amorphous SiO2 with 4.1 OH per nm², band of the antisymmetric Si-O stretch of O bonded to C and Si (mixed with the skeletal bend at Si bonded to C and three O; O-C stretch of CH3 bonded to O; one mode per cell) at the reacting site after the step O-H* + Si(nPr)(OMe)3 → O-Si(nPr)(OMe)2* + MeOH, 1.5 nm² cell by DFT-PBEsol (remark: such values missed their lab check in r2SCAN+rVV10; one small patch, and a learned potential made the glass; another conformer than in r2SCAN+rVV10; the product may have lower forms) -> harmonic wavenumber 804 cm-1